Calculated properties

perfect crystal of fcc Cu, minimal cell that admits no slip, under tension along the (-1-15) plane normal at 0 K, no transverse strain or shear, positive stress means tension; r²SCAN; normal stress at 18% elongation 21.7 GPa; normal stress at 21% elongation 23.0 GPa; normal stress at 24% elongation 23.8 GPa; normal stress at 27% elongation 24.3 GPa; normal stress at 30% elongation 24.5 GPa; normal stress at 33% elongation 24.6 GPa